| Compound | System | Method | Remark | E_th (thermochemical, 0 K) [eV] |
|---|---|---|---|---|
| polar dissociation of an isolated CF₃CHFCF₃ molecule to CF₃CHF⁻ and CF₃⁺ by electron impact | parent molecule: 1,1,1,2,3,3,3-heptafluoropropane | B2GP-PLYP-D3(BJ)//ωB97X-D3(BJ) | not checked against measurements | 11.50 |
| the gas-phase dissociative ionization e⁻ + SnCl2(SMe2) → SnCl(SMe2) + Cl⁺ + 2 e⁻ | - | B2GP-PLYP-D3(BJ)//ωB97X-D3(BJ) | not checked against measurements | 16.90 |
| gas-phase dissociative electron attachment e⁻ + Mg(NH2)(OiPr) → Mg(OiPr)⁻ + NH2 | - | r2SCAN-D4//ωB97X-D3(BJ) | not checked against measurements | 2.16 |
| dissociative ionization of gaseous SiF₃(NH₃) into SiF₂(NH₃) + F⁺ + 2 e⁻ by electron impact | - | CCSD(T)//ωB97X-D3(BJ) | not checked against measurements | 21.60 |